Crystal & Space group & System & Method & Remark & ⁴⁷Ti isotropic hyperfine coupling constant [MHz] & ⁴⁷Ti anisotropic hyperfine coupling b (A∥ = a + 2b) [MHz] \\
\hline
anatase TiO2 & I41/amd & Fe on Ti's site, charge +1, spin 3/2, about D2d symmetry, nucleus: Ti with 6 O at 1.88 to 2.01 Å, 3.04 Å from the atom with the most spin, mean of 4 alike & HSE06 & hardly checked against measurements for such a metal; a lower, rearranged state exists & -1.32 & -0.27 \\